DFT results

| compound | symmetry | method | density [g/cm³] |
|---|---|---|---|
| MnSb4Se7 | Cm, #8 | r²SCAN+rVV10 | 5.63 |